| Compound | Case | Method | Remark | Result |
|---|---|---|---|---|
| a-In-Ga-O (cation ratio In:Ga = 3:1) | In atom (bonded to 6 O; 2.89 Å from the defect) at an O vacancy holding two H (charge +2; as one H on metal and a hydroxyl; the missing O was bonded to 1 In and 2 Ga; nearest metals In at 1.8 Å, Ga at 1.8 Å, Ga at 2.7 Å, Ga at 2.9 Å and Ga at 3.5 Å) | HSE06 on r2SCAN geometries | such values missed their lab check, which had only other elements; a learned potential made the glass | C_Q (e²qQ/h) of ¹¹⁵In -124 MHz |
| B_Al in Al3Sc(111) (Al/Sc-terminated, site depth 2.5 Å) | - | rev-vdW-DF2 | this method missed its lab check on pure metals | ΔE_sub (B from BH3(g) − 3/2 H2(g), Al to Al(s)) 0.85 eV; segregation energy relative to the equivalent site 4.9 Å below the surface (negative if this site is favored) -0.12 eV |
| Hf0.5Zr0.5O2:Y,Ga (antipolar Pbca, Y = 6.25% of cations, Ga = 6.25% of cations, compensating V_O = 3.12% of O sites) | no applied stress, one SQS realization with cell contents Hf14Zr14Y2Ga2O62 | DFT-PBEsol | not checked against measurements | shortest cell edge in the pseudocubic setting 5.024 angstrom; b_pc (a_pc ≤ b_pc ≤ c_pc) 5.086 angstrom; largest of the three pseudocubic cell lengths 5.227 angstrom |
| hydroxylated ZrO2(-111) in the monoclinic phase, with 4.5 bridging OH/nm² | reaction [C4H8O]H* + Ru(EtCp)2 → [C4H8O]Ru(EtCp)* + EtCpH (Ru(EtCp)2 = bis(ethylcyclopentadienyl)ruthenium) at a full inhibitor layer of butanal (bound by butanal + H* → C4H9O*; 3.0 per nm²), less one molecule per cell,, in-plane cell area 1.33 nm² | r2SCAN+rVV10 | not checked against measurements; the separated products may be too high | reaction energy from the separated reactants to the separated products 1.82 eV |
| wurtzite BeO alloyed with Mg at 4.17% of the cation sites | no applied stress, one SQS realization with cell contents Be46Mg2O48 | DFT (LDA) | not checked against measurements | ε_⊥^S (static, E ⊥ c) 6.73; low-frequency dielectric constant for E ∥ c, clamped cell 7.51; ε_xx^∞ (x ⊥ c) 3.09; ε_zz^∞ (z ∥ c) 3.16 |
| α-Al2O3(0001) slab with a fluorinated surface holding 15.3 F per nm² | reaction Al(HCOO)3* → Al vacancy + Al(HCOO)3(g) at a top Al atom (originally bonded to 3 O and 3 F), 1.37 nm² slab cell | ωB97M-V//r2SCAN+rVV10 | not checked against measurements | desorption energy of the volatile etch product 3.26 eV |
| [WF7(OH)]²⁻(aq) | eight-coordinate dodecahedral, singlet spin state | B3LYP-D4/C-PCM with no outer waters | - | O–H bond length for the most positively charged H 0.972 angstrom; ZPE correction 77.2 kJ mol⁻¹; W coordination number 8 |
| Cu interstitial in a-La2O3 | q = +1, average of the lowest-energy sites of the cells | DFT-r2SCAN | a learned potential made the glass | QTAIM charge of Cu 0.50 e; N↑ − N↓ 0 μ_B |